Simulation summary

When the Σ83 (992)[1-10] symmetric tilt grain boundary in bcc Ta is calculated with DFT-r2SCAN (remark: may depend on the cell's size), the shortest tantalum-tantalum distance is 2.57 Å.